orthorhombic BeSiP2 (Pmn2_1) by LDA (remark: doubtful: it includes the strain energy of another functional's geometry) -> formation enthalpy -0.3 eV atom⁻¹
trigonal BiGaTeO6 (P312), (11-20) surface plane, 5.2 Å film by r²SCAN -> γ_surf 1.1 J m-2
tetragonal TiRhPtAu (I-4m2), (100) surface plane, 11.9 Å film by HSE06 (remark: doubtful: it includes the strain energy of another functional's geometry) -> γ_surf 2.1 J m-2
tetragonal Ca10Bi4O3 (I4/mmm) by HSE06 -> N(E) within ~0.4 eV of EF 0.352 states/eV per atom
trigonal NiCu2 (P-3m1), neutral Cu antisite on the Ni site (Cu_Ni), 27-atom cell by r2SCAN+rVV10 -> N(E) within ~0.4 eV of EF 0.578 states/eV per atom, spin polarization P close to the Fermi level -29.57 %, maximum local spin moment 0.377 μB
monoclinic Ba2SrB2O6 (C2/m) by r2SCAN+D3(BJ) (remark: doubtful: it includes the strain energy of another functional's geometry) -> formation enthalpy -3.1 eV atom⁻¹
monoclinic WMoSTe3 (P2_1/m), 2D sheet, 1 layer by r2SCAN+rVV10 -> cleavage energy 0.3 J m-2
tetragonal RhPt2 (I4_1/amd), (001) surface plane, 11.6 Å film by HISS -> N(E) within ~0.2 eV of EF 1.194 states/eV per atom
trigonal Ag5In3 (P3m1), neutral Ag-site vacancy (V_Ag) (site 2 of 5), 32-atom cell by HSE06 -> N(E) within ~0.4 eV of EF 0.296 states/eV per atom
Ca2CdSb2 (Pnma), (001) surface, 8.7 Å film by HSE03 -> computed band-gap energy 0.8 eV
monoclinic UB2O6 (C2/c), 2D sheet, 1 layer by HSE06+D3(BJ) -> CBM depth below vacuum 4.3 eV
Ba2CdZnO2S2 (P3m1), (11-20) surface, 4.1 Å film by SevenNet-0+D3(BJ) (machine-learned potential) -> γ_surf 0.6 J m-2
trigonal Co2AgAl (P3m1) by EAM (force field) -> lowest optical-branch frequency at the BZ center (negative for an imaginary mode) 71.42 cm^-1
tetragonal BeZn3Te4 (P-4m2), Sb substitutional on Te (Sb_Te) (next to 2 Be and 2 Zn), 1 in 16 by LDA (remark: doubtful: it includes the strain energy of another functional's geometry) -> energy of substitution 1.4 eV
orthorhombic CsTlK2S2 (Pmn2_1) by r²SCAN -> strong-absorption edge at α = 10 × 10⁴ cm⁻¹ 2.689 eV, reflectance at 589 nm 18.34 %, refractive index n (λ = 589 nm) 2.498, k (589 nm) 0.000, refractive index n (λ = 193 nm) 1.448, k (193 nm) 0.881
LaFeSi2 (P21/m) by HISS -> computed band-gap energy 0.0 eV
rhombohedral Fe3CoNi3 (R3m), (11-20) surface plane, 4.9 Å film by MEAM (force field) -> γ_surf 2.1 J m-2
orthorhombic In3Ga2N5 (Imm2), neutral N-site vacancy (V_N) (site 1 of 3), 30-atom cell, from the pure elements by PBEsol -> formation energy E_f 2.1 eV
tetragonal CrSi (P4/nmm), (110) surface plane, 10.6 Å film by r²SCAN -> work function 4.6 eV; vs experimental value: CrSi (P213): work function = 3.47 eV (298 K)
La6Ag5Al, (010) thin film, about 8 Å thick ({110} on the underlying cubic axes), with Zn for the outermost Ag by PBEsol+D3(BJ) (remark: doubtful) -> N(E) within ~0.2 eV of EF 1.046 states/eV per atom
orthorhombic AgAlTeSe (I2_12_12_1) by rSCAN (remark: doubtful: it includes the strain energy of another functional's geometry) -> alloy formation enthalpy from the P-4m2 parent compounds AgAlSe2 and AgAlTe2 8.195 meV per atom
rhombohedral MgCdI4 (R-3m), Al substitutional on Cd (Al_Cd), 1 in 4 by rVV10 (remark: doubtful: the moment doesn't fit the electron count, so bands are partly filled on this k-mesh) -> net magnetic moment of the simulation cell (spin only) 0.556 μB, maximum local spin moment 0.220 μB
TiSi2-type RuAl2, Br substitutional on Ru (Br_Ru), 1 in 8 by rSCAN -> computed electronic gap between occupied and empty levels 0.000 eV
tetragonal Mg2Ga5 (I4/mmm), In substitutional on Mg (In_Mg), 1 in 12 by PET-OMat-S (machine-learned potential) -> energy of substitution 0.8 eV
Sc4RhNi2 (R-3m) by PBEsol -> average volume per atom 17 A^3/atom
cubic NaMoTl2F6 (Fm-3m) by r²SCAN -> maximum local spin moment 1.966 μB
orthorhombic In6TaVO8 (Pmm2) by SCAN (remark: doubtful: it includes the strain energy of another functional's geometry) -> formation enthalpy -1.7 eV atom⁻¹
orthorhombic Cu4Zn2SiGeSe8 (Amm2) by r²SCAN -> strong-absorption edge at α = 10 × 10⁴ cm⁻¹ 1.633 eV, reflectance at 589 nm 26.85 %, refractive index n (λ = 589 nm) 2.999, k (589 nm) 0.637, refractive index n (λ = 193 nm) 2.440, k (193 nm) 1.700
monoclinic YLuW2N6 (C2/c) by SevenNet-l3i5 (machine-learned potential) -> formation enthalpy -1.1 eV atom⁻¹
monoclinic SrSbS2I (P2_1/m), (110) surface plane, 4.2 Å film by PBEsol -> computed band-gap energy 2.1 eV
rhombohedral Cd4ZnSSe4 (R3m), (11-20) surface plane, 6.3 Å film by PBEsol -> ionisation energy 5.7 eV
tetragonal FeCo3Pt4 (I4/mmm), neutral Pt antisite on the Fe site (Pt_Fe), 32-atom cell, from the pure elements by PBEsol -> formation energy E_f 0.5 eV